First-principles data

Calculations on Ga7AlP6As2 in Cmm2, orthorhombic with r2SCAN0 yield a calculated widest gap in the density of states around EF of 2.878 eV and a calculated energy of the lowest unoccupied state relative to the highest occupied state of 2.878 eV. Calculations on CdI2-type CaI2 with HSE06+D3 yield a me* of 0.69 m_0. With PBEsol, we obtain for Zr substituting for Y in YGe2TaO8 in I-4m2 (1 in 4) (remark: doubtful) a total spin magnetic moment of the cell of 0.337 μ_B and a highest spin magnetic moment among all atomic sites of 0.061 μ_B. Calculations on the (110) surface of Y8Zn2In in C2/m, monoclinic (4.8 Å thick film) with r2SCAN yield an electron work function of 3.0 eV. With LDA, we obtain for In4GaAs4Sb in I-4m2 (remark: doubtful: it includes the strain energy of another functional's geometry) a formation enthalpy of -0.2 eV/atom. With HSE06, we obtain for a neutral vacant scandium site in ScGa2AlN4 in Cmmm, orthorhombic (32 atoms per supercell, pure elements as reference) (remark: doubtful: it includes the strain energy of another functional's geometry) a formation enthalpy of 10.3 eV. With HSE06+D3(BJ), we obtain for US2Cl2 in R-3m a hole effective mass mh* harmonically averaged over directions of 1.540 m_0. With r2SCAN, we obtain for gallium-site germanium (site 3 of 4) in ordered Ga0.875Al0.125Sb in Amm2, orthorhombic (sublattice concentration 1/14) (remark: doubtful) a ΔE_sub of 1.1 eV. Calculations on tellurium-site iodine in tetradymite-type Bi2Te2Se (sublattice concentration 1/14) with HSE06+D3(BJ) yield a ΔE_sub of 0.0 eV. With N12, we obtain for the (100) surface of Ti2Co3Al in Cmmm (8.2 Å film) an electron work function of 4.2 eV. Calculations on the (001) surface of UPt in Cmcm, orthorhombic (6.0 Å thick film) with PBEsol yield a mean NN distance of 2.610 Å, a height difference between the highest and lowest nuclei in the film of 3.851 Å and a minimum interatomic distance of 2.579 Å. Calculations on Ti substituting for Nb in cubic perovskite BaNbO3 in Pm-3m (25% Ti) with PBEsol yield a density of electronic states g(E) within roughly 0.4 eV on either side of the Fermi level of 0.251 states/eV per atom. With r2SCAN+SOC, we obtain for the (110) surface of Ca3Y in P4/nmm, tetragonal (8.0 Å thick film) a density of electronic states g(E) within roughly 0.2 eV on either side of the Fermi level of 1.226 states/eV per atom. With r2SCAN, we obtain for MgHgSe2 in Cm a crystallographic density Dx of 5.711 g/cc, a mean NN distance of 2.596 Å, an a of 14.24 Å, a b-axis lattice constant of 4.309 Å, a cell length c of 7.376 Å and a conventional-cell β of 100.3 degrees. With HSE12, we obtain for the (100) surface of Sn4GeTe5 in I4 (14.7 Å film) a calculated VBM–CBM gap of 1.0 eV. Calculations on Bi substituting for Hf (site 1 of 2) in TiHf2TaSe8 in P2/m (1 in 4) with r2SCAN+D3(BJ)-ATM yield a density of electronic states g(E) within roughly 0.4 eV on either side of the Fermi level of 0.445 states/eV per atom.